At the HSE06 level, the V_B defect in CaB₄S₇ [Pmn2₁] (4b (0.25, 0.17, 0.39)) shows a transition level above valence band (+3/+2) of 0.33 eV, a transition level below conduction band (+3/+2) of 3.44 eV, a transition level above valence band (+2/+1) of 0.55 eV, a transition level below conduction band (+2/+1) of 3.23 eV, a transition level above valence band (+1/-1) of 1.02 eV and a transition level below conduction band (+1/-1) of 2.75 eV.